First-principles data

Formula  Symmetry  System  Method  Result
Nb2C  -  (10-10) film, about 8 Å thick  PBE  workfunction 3.30 eV
Mo₃Al₃Si₂Ge  C2, #5  -  PET-OMat-S (machine-learned potential)  enthalpy of formation -0.35 eV atom⁻¹
ordered W₀.₆Mo₀.₄  Fmmm, #69  -  PBEsol  density of electronic states g(E) within roughly 0.2 eV on either side of the Fermi level 0.512 states/eV per atom
LuYO₃  P2/m, #10  -  PBEsol  enthalpy of formation -3.61 eV atom⁻¹
O3-NaRhO₂  R3̄m, #166  neutral vacancy on the Na sublattice (VNa), biaxially strained by -3% in the (0001) plane, supercell of 28 atoms, pure-element chemical potentials  PBEsol  E_form 1.77 eV
2H-MoS₂  -  I substituting for S (IS), (0001)-oriented, in-plane biaxial strain of +1%, 1 of 16 sites doped  PBE+D3(BJ)  substitution energy 1.89 eV
CoAgCu₂Al₆  P3m1, #156  Mg substituting for Cu (MgCu) (next to 3 Ag and 8 Al), substitution level 1/6  PBEsol  lattice parameter a 4.177 angstrom; c 10.12 angstrom; mean distance between the dopant and its 11 nearest neighbours 2.739 angstrom; ΔV_atom/V_atom 2.901 %
tetragonal SrTiO₃  I4/mcm, #140  (100) facet, 5.6 Å thick  MACE-MPA-0 (machine-learned potential)  surface formation energy 0.79 J/m^2
CoFe  Cmmm, #65  (100) facet, 8.5 Å thick  r²SCAN  workfunction 3.78 eV
NiPt  -  (110) film, about 12 Å thick ({100} on the underlying cubic axes), with Cu for the outermost Pt  PBE  net magnetization 0.46 μB per atom
CsRbClI  P4mm  neutral Rb vacancy, 32-atom cell  r²SCAN  net spin magnetization integrated over the cell 0.998 μB; maximum spin magnetic moment on a single atom 0.116 μB
Ti₅C₂N₃  C2/m, #12  B substituting for N (BN) (site 1 of 2), 11.1% B doping  PBE  density of electronic states g(E) within roughly 0.4 eV on either side of the Fermi level 0.318 states/eV per atom